## amorphous InGaZnO$_{4}$ quenched at 3 K/ps, Zn atom (neighbours O at 1.98, 2.00, 2.01 and 2.09 Å; H at 1.81 Å; nearest metal Zn at 2.78 Å; 1.81 Å from the defect) at interstitial H (charge 0; as H on metal; nearest metals Zn at 1.8 Å, Zn at 1.9 Å, In at 2.5 Å, Ga at 2.8 Å and Zn at 3.4 Å)
r2SCAN results
remark: a learned potential made the glass; the structure isn't a minimum in HSE06; this form is never the stable one in HSE06
s-projected atomic spin population (PAW sphere): -0.008 electrons
l = 1 projected spin population in the atom's PAW augmentation sphere: -0.001 electrons
spin-up minus spin-down d occupation in the atom's PAW sphere: 0.073 electrons